Calculated properties

Q: What does HSE06 hybrid DFT give for SrHfBiN (P4/nmm)?
A: The ρ is 7.78 g/cm3 and the energy relative to competing phases is 371 meV atom⁻¹.

Task: estimate the r2SCAN+U result for ZnMnO2 (P41212).
Answer: ρ 4.82 g/cm3 and energy relative to competing phases 41 meV atom⁻¹

Q: What does DFT (PBE) give for ZnTe (#215)?
A: The ρ is 5.44 g/cm3, the energy relative to competing phases is 96 meV atom⁻¹ and the cohesive energy (E_coh) is 2.13 eV per atom.
As measured, ZnTe (F-43m) has a density of 5.6 g/cm³. As measured, ZnTe (ZnS type, F-43m) has a cohesive energy of 109 kcal/mol (atomization enthalpy at 298 K, thermochemical cycle).

Task: estimate the r2SCAN meta-GGA result for Sc2Au2In (#136).
Answer: ρ 9.84 g/cm3, energy relative to competing phases -35 meV atom⁻¹, cohesive energy (E_coh) 4.29 eV per atom and electronic DOS g(EF) 0.57 per eV per atom

Task: estimate the r2SCAN+U result for KMnVO4 (#82).
Answer: ρ 2.87 g/cm3 and energy relative to competing phases 41 meV atom⁻¹

Q: What does r2SCAN meta-GGA give for NbIBr3 (C2/m)?
A: The ρ is 4.53 g/cm3, the energy relative to competing phases is -5 meV atom⁻¹ and the cohesive energy (E_coh) is 3.29 eV per atom.

Task: estimate the DFT (PBE) result for Ba2PtPb (#63).
Answer: ρ 7.88 g/cm3, cohesive energy (E_coh) 3.61 eV per atom and electronic DOS g(EF) 0.52 per eV per atom

Task: estimate the r2SCAN meta-GGA result for Cs2NaTlH6 (#225).
Answer: ρ 4.68 g/cm3, energy relative to competing phases 116 meV atom⁻¹ and cohesive energy (E_coh) 1.90 eV per atom

Q: What does r2SCAN meta-GGA give for YIn2 (Imma)?
A: The ρ is 6.88 g/cm3, the energy relative to competing phases is 30 meV atom⁻¹, the cohesive energy (E_coh) is 3.53 eV per atom and the electronic DOS g(EF) is 0.58 per eV per atom.

Task: estimate the r2SCAN meta-GGA result for Sc2(SO3)(SO4)2 (#9).
Answer: ρ 2.65 g/cm3, energy relative to competing phases 48 meV atom⁻¹ and cohesive energy (E_coh) 5.22 eV per atom

Task: estimate the DFT (PBE) result for LaRh3SnS2 (#166).
Answer: ρ 7.42 g/cm3, energy relative to competing phases 149 meV atom⁻¹ and cohesive energy (E_coh) 5.24 eV per atom

Q: What does r2SCAN meta-GGA give for V2CoH6 (#71)?
A: The ρ is 4.90 g/cm3, the energy relative to competing phases is 53 meV atom⁻¹, the cohesive energy (E_coh) is 3.26 eV per atom and the electronic DOS g(EF) is 0.24 per eV per atom.

Q: What does DFT (PBE) give for ThTe (#62)?
A: The ρ is 9.51 g/cm3, the energy relative to competing phases is 71 meV atom⁻¹, the cohesive energy (E_coh) is 5.37 eV per atom and the electronic DOS g(EF) is 0.83 per eV per atom.
Experiment gives ThTe (CsCl type, Pm-3m) a density of 10.65 g/cm³ (X-ray density).

Q: What does r2SCAN meta-GGA give for Mg3Au (#82)?
A: The ρ is 5.52 g/cm3, the energy relative to competing phases is 36 meV atom⁻¹, the cohesive energy (E_coh) is 2.54 eV per atom and the electronic DOS g(EF) is 0.36 per eV per atom.

Task: estimate the r2SCAN meta-GGA result for ZrB6 (#221).
Answer: ρ 3.86 g/cm3, energy relative to competing phases 383 meV atom⁻¹ and cohesive energy (E_coh) 6.19 eV per atom

Q: What does r2SCAN+U give for Ba4Mn2Nb2O11 (#6)?
A: The ρ is 5.79 g/cm3 and the energy relative to competing phases is 87 meV atom⁻¹.

Task: estimate the r2SCAN meta-GGA result for GdSc4N5 (C2/m).
Answer: ρ 5.54 g/cm3, energy relative to competing phases 60 meV atom⁻¹ and cohesive energy (E_coh) 6.45 eV per atom

Task: estimate the r2SCAN meta-GGA result for KCu2Mo2Cl9 (#155).
Answer: ρ 3.11 g/cm3, energy relative to competing phases 22 meV atom⁻¹ and cohesive energy (E_coh) 3.43 eV per atom

Task: estimate the r2SCAN+rVV10 result for Ni2TaSe3 (#11).
Answer: ρ 7.71 g/cm3, energy relative to competing phases 14 meV atom⁻¹, cohesive energy (E_coh) 4.98 eV per atom and electronic DOS g(EF) 0.47 per eV per atom

Q: What does DFT (PBE) give for KBa4Bi3O (I4/mcm)?
A: The ρ is 5.83 g/cm3, the energy relative to competing phases is -45 meV atom⁻¹ and the cohesive energy (E_coh) is 3.39 eV per atom.

Task: estimate the r2SCAN+rVV10 result for PdBrCl (P21/c).
Answer: ρ 5.03 g/cm3, energy relative to competing phases 7 meV atom⁻¹ and cohesive energy (E_coh) 2.96 eV per atom

Task: estimate the r2SCAN meta-GGA result for Hf2Ta2O9 (#2).
Answer: ρ 9.48 g/cm3, energy relative to competing phases 65 meV atom⁻¹ and cohesive energy (E_coh) 7.52 eV per atom

Q: What does rev-vdW-DF2 give for KBe2AsSe (I4mm)?
A: The ρ is 3.59 g/cm3 and the energy relative to competing phases is -17 meV atom⁻¹.

Task: estimate the DFT (PBE) result for EuSiO3 (#19).
Answer: ρ 5.14 g/cm3, energy relative to competing phases 43 meV atom⁻¹ and cohesive energy (E_coh) 6.06 eV per atom